Computed values

Task: estimate the r²SCAN on r²SCAN+rVV10 geometries result for a free-standing (111) slab of polar orthorhombic (Pca21) HfO₂ with 2 cation layers (c as the polar axis, 4 O removed from each side per 45 Å² cell, 2 F added for every O removed) (remark: not checked against measurements; it may have no barrier to the lower form; only metastable).
Answer: ΔE_vac (P+ surface minus P− surface) -0.41 eV

Task: estimate the HSE06 on r²SCAN+rVV10 geometries result for a free-standing (011) slab of polar orthorhombic (Pca21) Hf₀.₅Zr₀.₅O₂ with 8 cation layers (unpassivated surfaces, -3% equibiaxial strain, polar direction c, Hf and Zr ordered in alternate layers) (remark: not checked against measurements; it may have no barrier to the lower form; only metastable).
Answer: ΔE_vac (P+ surface minus P− surface) -1.64 eV

Q: What does r²SCAN on r²SCAN+rVV10 geometries give for a free-standing (111) slab of polar orthorhombic (Pca21) ZrO₂ with 5 cation layers (P ∥ c, 2 × (O → NH) per face, 46 Å² cell) (remark: not checked against measurements; sensitive to the arrangement of H)?
A: The ΔE_vac (P+ surface minus P− surface) is -1.26 eV.

Task: estimate the LDA on r²SCAN+rVV10 geometries result for a free-standing (0001) film of 6 cation layers cut from wurtzite (P63mc) AlN (2×2 cell, with 1 × (OH⁻ added on the positive face and H⁺ added on the negative face) per 33 Å² cell) (remark: not checked against measurements; unsure, as the film's gap is nearly or fully closed in r2SCAN+rVV10; it may have no barrier to the lower form; sensitive to the arrangement of H; only metastable).
Answer: ΔE_vac (P+ surface minus P− surface) -3.32 eV